DFT results

Q: What does HSE06 give for TlIn₅S₇ (thallium indium sulfide) (P2₁/m, monoclinic)?
A: The calculated least direct gap is 1.34 eV, the calculated band gap with spin-orbit coupling is 1.32 eV and the calculated least direct gap with spin-orbit coupling is 1.32 eV.

Task: estimate the r²SCAN result for PmSnSbO6 (P-31c).
Answer: energy of formation -2.33 eV/atom

Q: What does r²SCAN give for AuCrS2 (R-3m)?
A: The quadrupole coupling size (S) is 9.60 MHz and the highest NQR line (S) is 4.80 MHz.

Task: estimate the r2SCAN+rVV10 result for Ca₂PdSi (calcium palladium silicide) (R3m, rhombohedral).
Answer: absorption of a small sphere in water (400 to 700 nm) 44 μm²/μm³ and absorption of a small sphere in water (700 to 1350 nm) 7.2 μm²/μm³

Task: estimate the r2SCAN+rVV10 result for Nb₂Rb₂P₂S₁₁ (P2₁/m, monoclinic).
Answer: elastic constant (C11) 23.5 GPa, elastic constant (C12) 8.1 GPa, elastic constant (C13) 10.2 GPa, elastic constant (C22) 69.5 GPa, elastic constant (C23) 10.4 GPa and elastic constant (C33) 37.4 GPa

Task: estimate the r²SCAN result for the Ti-Ta-Pt compound Ti₂TaPt (P4₂/mmc, tetragonal).
Answer: states at the Fermi level per eV per atom of its element (Ti 3d) 0.82, states at the Fermi level per eV per atom of its element (Ta 5d) 0.47 and states at the Fermi level per eV per atom of its element (Pt 5d) 0.22

Task: estimate the r2SCAN + SOC result for PbZrP₂O₈ (C2/m, monoclinic).
Answer: valence spin splitting 0.00 meV, valence spin splitting coefficient α 0.00 eV Å, conduction spin splitting 0.00 meV and conduction spin splitting coefficient α 0.00 eV Å

Q: What does r²SCAN give for LaYC₄ (lanthanum yttrium carbide) (C2/m, monoclinic)?
A: The elastic constant (C44) is 57.4 GPa, the elastic constant (C55) is 104 GPa, the elastic constant (C66) is 26.9 GPa, the elastic constant (C15) is -101 GPa, the elastic constant (C25) is 27.2 GPa and the elastic constant (C35) is -6.1 GPa.